First-principles data

When Ge3I4SiTe4 in P1, #1 is calculated with HSE12s (remark: doubtful: it includes the strain energy of another functional's geometry), the energy of mixing ΔE_mix (reference states: SiTeI and GeTeI, both in space group C2/m) is 0.860 meV per atom.